DFT results

an adatom of Se on free-standing monolayer 2H-MoS2 by rev-vdW-DF2 (remark: not checked against measurements) → charge-neutral formation energy relative to the elemental solid of Se 1.18 eV
W-site Sn paired with a neighbouring Se vacancy in free-standing ML 2H-WSe2 by HSE06 (remark: a lower bound, as the guest's own compounds aren't counted; not checked against measurements) → uncharged-defect formation energy (W-rich, μ_Sn from bulk α-Sn) 5.26 eV, uncharged-defect formation energy (Se-rich, μ_Sn from bulk α-Sn) 4.29 eV